{"formula": "gas-phase ion-pair formation e⁻ + Ir(acac)(cod) → Ir(cod)⁺ + acac⁻ + e⁻", "case": "acac: acetylacetonato, cod: 1,5-cyclooctadiene", "xc": "B2GP-PLYP-D3(BJ)//ωB97X-D3(BJ)", "remark": "not checked against measurements", "thermodynamic threshold energy at 0 K [eV]": 8.31}